Calculated properties

(101) surface of α-cristobalite SiO2 with 4.9 Q³ silanols/nm², band of the bend of OH bonded to Si (the lower in wavenumber of 2 such; one mode per cell) at the reacting site before the step O-Hf(C5H5)(NMe2)2* → O-HfH(C5H5)(NMe2)* + MeN=CH2 (earlier: HfCp(NMe2)3 binds at O-H and loses NMe2 as HNMe2), computational cell 1.6 nm² in area; r2SCAN+rVV10 (remark: not checked against measurements); IR intensity per cell from the dynamic dipole normal to the surface: 1.5 km/mol
Si(100)-(2×1), with one NH2 and one H on each dimer, and every NH2 on the same side of the row, band of the wag of NH2 bonded to Si (mixed with the Si-N stretch of NH2 bonded to Si; the higher in wavenumber of 2 such; one mode per cell) at the reacting site after the step N-H* + MoO2Cl2 → N-MoO2Cl* + HCl, 1.2 nm² cell; rev-vdW-DF2 (remark: not checked against measurements; the product may have lower forms); IR intensity per cell from the dynamic dipole normal to the surface: 24 km/mol